First-principles data

an unsupported (-101) nanosheet comprising 8 cationic layers of m-Hf0.5Zr0.5O2 (P21/c) (Hf and Zr in alternate planes, 2×1 cell, bare) was studied in r2SCAN+rVV10 (remark: not checked against measurements), where its separation of cation layers 1 and 2 (layer 1 outermost, mean of the two faces) equals 1.732 Å, its separation of cation layers 2 and 3 (layer 1 outermost, mean of the two faces) equals 1.861 Å, its separation of cation layers 3 and 4 (layer 1 outermost, mean of the two faces) equals 2.010 Å and its separation of cation layers 4 and 5 (layer 1 outermost, mean of the two faces) equals 1.903 Å.